Crystal	System	Functional	Remark	Initial-state Zn 1s binding-energy shift (relative to its element's mean in the defect-free film) [eV]	Initial-state Zn 1s binding-energy shift (relative to the same atom without the defect) [eV]
amorphous InGaZnO4 generated with a cooling rate of 270 K/ps	Zn atom (bonded to 4 O; 3.94 Å from the defect) at an O vacancy holding one H (charge -1; as H on metal; the missing O was bonded to 2 In and 2 Zn; nearest metals Zn at 1.9 Å, In at 2.0 Å, In at 2.5 Å, Zn at 2.8 Å and In at 3.5 Å)	r2SCAN	not checked against measurements; a learned potential made the glass; metals trap two of the electrons, and in HSE06 such forms are almost never as stable as charge +1; includes a lasting rearrangement of the glass; without the cell's charged background, about 0.2 eV higher per unit of positive charge; with the core hole its sign may differ	-0.16	-0.16
amorphous multicomponent oxide with In, Ga and Zn cations in a mole ratio of 1:1:2	Zn atom (neighbours O at 1.83, 1.85 and 1.99 Å; nearest metal Ga at 2.75 Å; 2.39 Å from the defect) at an O vacancy (charge +2; the missing O was bonded to 1 Ga and 2 Zn; nearest metals Zn at 2.4 Å, Zn at 2.5 Å, Ga at 3.0 Å, Zn at 3.6 Å and Zn at 3.6 Å)	r2SCAN	not checked against measurements; a learned potential made the glass; without the cell's charged background, about 0.2 eV higher per unit of positive charge; with the core hole its sign may differ	1.05	1.46